1. V_O carrying 2 extra F atoms near the Al2O3/Al0.25Ga0.75N(0001) heterointerface, interface 1 between Al0.25Ga0.75N (Ga face, (0001)) and amorphous Al2O3, 0.8 Å into the Al2O3: r²SCAN (remark: one site in one model; a nearby site is lower; a lower state of another sort isn't counted; a lower structure may be missing; not checked against measurements) binding energy relative to 2 free F atoms (positive if bound), Fermi level at the VBM of Al0.25Ga0.75N 7.06 eV, binding energy relative to 2 free F atoms (positive if bound), Fermi level at mid-gap of Al0.25Ga0.75N 9.95 eV
2. regular Sn-Al bond with added 2 F near the interface of amorphous Al2O3 on SnO(001), within SnO, 0.7 Å from interface no. 1: r2SCAN+rVV10 (remark: one site in one model; not checked against measurements) total binding energy with respect to 2 isolated F atoms (positive = stable), with the charge state held at 0 9.21 eV, binding energy relative to 2 free F atoms (positive if bound), Fermi level at the VBM of SnO 9.21 eV, binding energy relative to 2 free F atoms (positive if bound), Fermi level at mid-gap of SnO 9.21 eV, E_bind (positive = bound) referenced to 2 F atoms in vacuum, EF = EC of SnO 9.21 eV
3. V_O–2F complex near the a-Al2O3/β-Ga2O3(-201) interface, 0.7 Å into the a-Al2O3 from interface 2: HISS (remark: one site in one model; includes a wider rearrangement of the stack; not checked against measurements) total binding energy with respect to 2 isolated F atoms (positive = stable), with the charge state held at +1 8.62 eV, total binding energy with respect to 2 isolated F atoms (positive = stable), with the charge state held at 0 11.61 eV, binding energy (positive if bound) relative to 2 free F atoms (Fermi level at the CBM of β-Ga2O3) 11.61 eV
4. a regular Si-Si bond with added 2 F near the interface of SiO2 on Si0.5Ge0.5(001) strained to Si, 1.6 Å into the Si0.5Ge0.5 from interface 1: HISS (remark: one site in one model; its depth differs with its charge; not checked against measurements) total binding energy with respect to 2 isolated F atoms (positive = stable), with the charge state held at 0 9.53 eV, binding energy relative to 2 free F atoms (positive if bound), Fermi level at the VBM of Si0.5Ge0.5 9.53 eV, binding energy relative to 2 free F atoms (positive if bound), Fermi level at mid-gap of Si0.5Ge0.5 9.53 eV, E_bind (positive = bound) referenced to 2 F atoms in vacuum, EF = EC of Si0.5Ge0.5 9.53 eV